First-principles data

According to harmonic transition-state theory on r2SCAN+rVV10//rev-vdW-DF2, the reaction Mo(CH2CHCH2)Cp(CO)2* → MoCp(CO)2* + CH2CHCH2* on Mo(110) precovered with 11.4 H per nm² (lateral cell area: 1.75 nm²) (remark: the same calculation in rev-vdW-DF2 missed its lab check on clean surfaces' barriers; the path may rise further; only an estimate, as no saddle converged; may be too fast, as any rise to the separated fragments isn't counted) has a log10 of the reactive sticking coefficient at 300 °C, neglecting site blocking by the layer of 0.0.
According to harmonic transition-state theory on optB88-vdW//rev-vdW-DF2, NH3* dissociation to NH2* + H* on CH/Ru(0001) with 9.8 CH species/nm² (lateral cell area: 1.02 nm²) (remark: the same calculation in rev-vdW-DF2 missed its lab check on clean surfaces' barriers; the barrier may be too high, as the path starts above the reactants' lowest state; any barrier to entering the layer is left out) has a log10 of the reactive sticking coefficient at 300 °C, neglecting site blocking by the layer of -4.9.
According to harmonic transition-state theory on RPBE//rev-vdW-DF2, the reaction N2H4* → 2 NH2* on Rh(111) precovered with 1.9 acac per nm² (1.57 nm² cell, acac: acetylacetonate) (remark: any barrier to entering the layer is left out) has a log10 of the reactive sticking coefficient at 300 °C, neglecting site blocking by the layer of -3.6.